Computed values

distorted cubic TaN(100) without adsorbates, surface Ta atom (bonded to 5 N, and to Cl of the adsorbate; 0.5 Å below the adsorbate-free surface's top heavy atom) beside reacted SiMe3Cl (split into C3H9Si (on Ta) and Cl (on Ta)), θ = 0.65 nm⁻²; PBEsol ΔSCF on r2SCAN+rVV10 geometries (remark: its lab check passed, but had no case like this; the thin slab distorts; the surface is metastable, as it has a lower form; the slab is probably too thin, so it may be 0.4 eV off; its calibration, in a metal, may not carry over; other products may be lower); Ta 4f7/2 BE (vs. E_F, one-point calibration to experiment) 23.85 eV